First-principles data

α-quartz GeO2, silver atom occupying a germanium lattice site
functional: HSE06 hybrid DFT
shortest Ag–O bond length, q = -1: 1.97 Å
Ag off-site displacement, q = -1: 0.04 Å
shortest Ag–O bond length, q = -2: 2.05 Å
Ag off-site displacement, q = -2: 0.38 Å
shortest Ag–O bond length, q = -3: 2.23 Å
Ag off-site displacement, q = -3: 0.35 Å